Calculations on a surface Ga atom (bonded to 3 O; 2.5 Å below the adsorbate-free surface's top heavy atom) beside reacted Si2H6 (split into H3OSi (with O from the slab, with no bond to the surface) and SiH3 (on O)) on bare non-crystalline InGaZnO$_{4}$ (surface coverage 0.86 nm⁻²) with r2SCAN+rVV10 (remark: one small patch, and a learned potential made the glass; other products may be lower) yield a shortest Ga-O bond distance of 1.85 Å and a d$_{max}$(Ga–O) of 1.92 Å.